Computed values

r2SCAN+rVV10 predicts that single-layer NbOBr₂ with the NbOI₂-type structure (under +2% uniaxial strain along the chain axis, halide-bridged axis clamped, relaxed from polar starting geometry) (remark: this method missed its lab check) has a polar displacement of the metals along the metal-oxygen chain axis of 0.179 Å.